Simulation summary

crystal	symmetry	theory	result
ScPdAgGa	F-43m	r2SCAN meta-GGA	mean Bader basin volume (Sc) 10.5 Å³; mean Bader basin volume (Pd) 20.9 Å³; mean Bader basin volume (Ag) 19.3 Å³; mean Bader basin volume (Ga) 16.0 Å³
YZn4Ga3	P4/mmm, tetragonal	r2SCAN meta-GGA	mean Bader basin volume (Y) 16.9 Å³; mean Bader basin volume (Zn) 16.4 Å³; mean Bader basin volume (Ga) 19.4 Å³